compound & space group & functional & formation energy [eV/atom] \\
\hline
trigonal BaAg₂O₂ & P3̄m1 & r2SCAN & -1.10 \\
tetragonal SrGdNiO₄ & I4mm & r2SCAN & -2.62 \\
rhombohedral Ba₃Sb₂O₈ & R3̄m & r2SCAN & -2.33 \\
tetragonal Ba₃Fe₂O₆ & I4/mmm & r2SCANh & -2.49 \\
NdNb2O6F & Imma & r2SCAN & -3.24 \\
cubic Sc₄IrGa₁₂ & Im3̄m & r2SCAN & -0.56 \\
rhombohedral TaNi & R3̄m & r2SCAN & -0.26 \\
orthorhombic KScSiO₄ & Pnma & r2SCAN & -3.09 \\